{"formula": "a-InGaZnO4 cooled at a rate of 270 × 10¹² K/s", "case": "Zn atom (with a share of the trapped electrons; neighbours O at 1.90, 1.97 and 2.48 Å; nearest metal Zn at 2.68 Å; 1.4 Å from the defect) at an O vacancy (charge 0; the missing O was bonded to 1 In and 2 Zn; nearest metals Zn at 1.4 Å, In at 1.7 Å, Zn at 1.8 Å, In at 3.2 Å and Zn at 3.5 Å)", "xc": "r2SCAN", "remark": "a learned potential made the glass; the structure isn't a minimum in HSE06", "number of s electrons gained within the atom's sphere on introducing the defect": 0.06}
{"formula": "clean GaAs(110)", "case": "O atom (bonded to Mo, and to Ga of the surface; one of 2 alike) of intact adsorbed MoO2Cl2, coverage 0.74 per nm²", "xc": "PBEsol ΔSCF on r²SCAN+rVV10 geometries", "remark": "not checked against measurements; less sure, as electrons probably drifted into a level that the hole pulls down", "O 1s CLS vs. Mo-bonded O in gas-phase MoO2Cl2 [eV]": -2.39}
{"formula": "gas-phase dissociative ionization e⁻ + RhCp(CO)(OH2) → RhCp(OH2)⁺ + CO + 2 e⁻", "xc": "PBE0-D3(BJ)//ωB97X-D3(BJ)", "remark": "not checked against measurements", "thermochemical onset at 0 K [eV]": 8.03}
{"formula": "bare Mo(110) slab", "case": "inhibitor layer of trichloro(propyl)silane (bound by Si(nPr)Cl3 → SiC3H7* + 3 Cl*), 1.54 nm² cell", "xc": "rev-vdW-DF2//r²SCAN+rVV10", "remark": "r2SCAN+rVV10 missed its lab check on layers' densities and losses; the first product reacted further", "reaction energy per newly adsorbed molecule as the surface density rises from 0 to 0.7 molecules/nm² [eV]": -5.64, "reaction energy per newly adsorbed molecule as the surface density rises from 0.7 to 1.3 molecules/nm² [eV]": -5.39, "reaction energy per newly adsorbed molecule as the surface density rises from 1.3 to 2 molecules/nm² [eV]": -4.28}
{"formula": "bare Cu(110)", "case": "etch step NF3(g) → F (on 2 Cu) + NF2 (on 2 Cu) (NF3 breaking its N-F bond), 1.08 nm² cell", "xc": "RPBE//r²SCAN+rVV10", "remark": "not checked against measurements", "E_a from the adsorbed state [eV]": 0.13, "E_TS relative to the separated reactants [eV]": 0.45, "reverse barrier [eV]": 2.06, "overall activation barrier (maximum energy increase from any state to a subsequent one) [eV]": 0.45}
{"formula": "SO4²⁻ binding to [Ce(H2O)8]³⁺ in water to give [Ce(SO4)(H2O)7]⁺ with release of H2O", "case": "ligand, in any protonation state: sulfate", "xc": "r²SCAN-D4/SMD//B3LYP-D4 with no outer waters", "remark": "the same calculation in ωB97M-V/SMD missed its lab check; the method's mean absolute error on like measurements is 8.8 log units; Ce's f orbital was held fixed, which can move it by several kJ/mol", "log stability constant (log₁₀ K) at 25 °C": 12.1}
{"formula": "diamond (C)", "case": "substitutional Se atom, in its lowest form at each charge", "xc": "HSE06", "hydrostatic strain-induced shift in formation energy for charge state q = +2 at ΔV/V = -1.5%, with E_F at the valence band maximum [meV]": 500, "hydrostatic strain-induced shift in formation energy for charge state q = +2 at ΔV/V = +1.5%, with E_F at the valence band maximum [meV]": -486, "change in defect formation energy at -2% biaxial strain in the (001) plane, most favorable orientation, charge state +2, Fermi level at the VBM [meV]": 1472, "change in defect formation energy at +2% biaxial strain in the (001) plane, most favorable orientation, charge state +2, Fermi level at the VBM [meV]": -624, "ΔE_form (-1% strain, uniaxial stress ∥ [110], q = +2, E_F at VBM, most stable orientation) [meV]": 393, "ΔE_form (+1% strain, uniaxial stress ∥ [110], q = +2, E_F at VBM, most stable orientation) [meV]": -158}
{"formula": "polar orthorhombic (Pca21) ZrO2 with Y on 6.25% of the cation sites and compensating vacancies on 1.56% of the O sites", "case": "(001) film at 0% biaxial strain, one quasi-random Zr30Y2O63 cell, uniform polarization reversal with the polar and spacer layers swapping roles", "xc": "r2SCAN", "remark": "not checked against measurements", "energy barrier for polarization reversal [meV per formula unit]": 32.7, "ΔE between final and initial polarization states, E_final − E_initial, with dopants kept on their original sites [meV per formula unit]": 15.9, "half of the polarisation reversal 2P_s along the c-axis [μC/cm2]": 45.6}
{"formula": "the reaction NH3* + O* → NH2* + OH* on Co/Si-terminated CoSi(100)", "xc": "RPBE//rev-vdW-DF2", "remark": "a lower minimum lies just before the saddle", "activation energy relative to the separately adsorbed reactants [eV]": 0.66}
{"formula": "reaction Rh(MeCp)* → Rh* + (MeCp)* on Rh(111)", "xc": "r²SCAN+rVV10//rev-vdW-DF2", "remark": "this method puts whole depositions too far uphill; the slab's lower magnetic state isn't used", "reaction energy for separately adsorbed reactants and products [eV]": 0.11}
{"formula": "In-Ga-Zn oxide (amorphous, 4:2:3 metal atomic ratio)", "case": "In atom (neighbours O at 2.08, 2.12, 2.13, 2.24 and 2.25 Å; nearest metal Ga at 3.19 Å; 2.34 Å from the defect) at an O vacancy (charge +2; the missing O was bonded to 2 In and 1 Ga; nearest metals In at 2.3 Å, In at 2.3 Å, Ga at 2.4 Å, Zn at 2.6 Å and Zn at 3.4 Å)", "xc": "LAK ΔSCF on r²SCAN geometries", "remark": "not checked against measurements; a learned potential made the glass; without the cell's charged background, about 0.2 eV higher per unit of positive charge", "ΔE_B(In 3d) with respect to the pristine-film In average [eV]": 0.65}
{"formula": "wurtzite-type AlN with calcium substituted on 4.17% and titanium on 4.17% of the cation sites", "case": "stress-free, one quasi-random Al44Ca2Ti2N48 cell", "xc": "PBEsol", "remark": "the same calculation in HSE06 missed its lab check", "calculated band gap E_g (counting any defect levels) [eV]": 2.64}